formula; method; remark; log10 of the rate constant in cm³ molecule⁻¹ s⁻¹ (100 °C, high-pressure limit); log10 of the rate constant in cm³ molecule⁻¹ s⁻¹ (200 °C, high-pressure limit); log10 of the rate constant in cm³ molecule⁻¹ s⁻¹ (300 °C, high-pressure limit); log10 of the rate constant in cm³ molecule⁻¹ s⁻¹ (400 °C, high-pressure limit)
gas-phase formation of SiCl3OCH3 and HCl from SiCl4 and CH3OH by protonolysis; transition-state theory with Eckart tunneling on PBE0-D3(BJ)//ωB97X-D3(BJ); the same calculation in ωB97M-V missed its lab check on rates; -23.1; -21.2; -19.9; -19.0